Within r2SCAN, a Zn atom (bonded to 4 O at 1.90 to 2.23 Å) in low-density amorphous InGaZnO4 (5.24 g/cm³) (defect-free, quenched sample 4) (remark: such values missed their lab check; a learned potential made the glass) is found to have a quadrupole coupling C_Q of ⁶⁷Zn of 34.6 MHz and a field-gradient asymmetry η of 0.60.